Simulation summary

Calculations on C1 Ti2 [#227] with anisotropic Eliashberg theory in r²SCAN yield an anisotropic Migdal–Eliashberg critical temperature T_c (r²SCAN, SOC-corrected where applicable) of 0.0 K.